Simulation summary

Ta2NbN3 (P-6m2)
functional: LAK
remark: doubtful: differences from other cells or methods may come from unequal k-meshes, smearings or other settings
E_f: -0.94 eV atom⁻¹

Al2B2N3Sb (Cm)
functional: PBEsol
E_f: -0.53 eV atom⁻¹

SnO (Cmc21)
functional: r2SCAN+rVV10
remark: doubtful: it includes the strain energy of another functional's geometry
E_f: -1.33 eV atom⁻¹
lab value: SnO (P4/nmm): formation enthalpy -280.7 kJ/mol (298 K)

NbVC (P3m1)
functional: vdW-DF-C09
E_f: -0.51 eV atom⁻¹

LaAuGe (P63mc)
functional: PBE
E_f: -0.89 eV atom⁻¹

KLiH2O2 (Pm)
functional: PBE
remark: doubtful: it includes the strain energy of another functional's geometry
E_f: -1.38 eV atom⁻¹

ZrVN2 (R-3m)
functional: PET-OMAD-S (machine-learned potential)
E_f: -1.49 eV atom⁻¹

W2IrPt (Pmm2)
functional: WC
remark: doubtful: it includes the strain energy of another functional's geometry
E_f: -0.30 eV atom⁻¹

In2CS (P3m1)
functional: PBE+D3(BJ)
E_f: 0.20 eV atom⁻¹

FeCoPt2 (I-4m2)
functional: PBE
E_f: -0.14 eV atom⁻¹

half-Heusler ThNiSn
functional: SCAN
E_f: -0.78 eV atom⁻¹

CdMgSTe (R3m)
functional: PBEsol
E_f: -0.78 eV atom⁻¹

PbCdSSe (Pmm2)
functional: PET-MAD-S 1.6 (machine-learned potential)
E_f: -0.63 eV atom⁻¹

LuYTa2O8 (P2)
functional: MACE-MPA-0 (machine-learned potential)
E_f: -3.45 eV atom⁻¹

CaFe2AlC3 (P6_3/mmc)
functional: PBE
E_f: 0.18 eV atom⁻¹

Hf2CSi (Pmmn)
functional: r2SCAN
E_f: -0.75 eV atom⁻¹